Calculated properties

Si2N2O (Cmc21), Zn on Si's site, charge +1, spin 3/2, about C1 symmetry
functional: r²SCAN on HSE06 geometries
remark: not fully relaxed
total spin population on the N atoms: 2.67 electrons
total spin population on the O atoms: 0.28 electrons
total spin population on the Si atoms: -0.01 electrons
total spin population on the Zn atoms: 0.07 electrons

β-Si3N4 (P63/m, no. 176), Ta substitutional on Si, q = 0, S = 1/2, approximate Cs symmetry
functional: DD-PBE0 on HSE06 geometries
total spin population on the N atoms: 0.24 electrons
total spin population on the Si atoms: 0.14 electrons
total spin population on the Ta atoms: 0.62 electrons